Calculated properties

formula; symmetry; case; functional; remark; result
Ca3 Hg2 P4; C2/m; -; HSE; -; volume 22.3 A^3/atom
Ag6 Cl1 F3 Mo2 O7; P3m1; sulfur replacing oxygen (S_O) (site 2 of 3), sublattice concentration 1/14; r2SCAN+rVV10; doubtful: it includes the strain energy of another functional's geometry; ΔE_sub 1.81 eV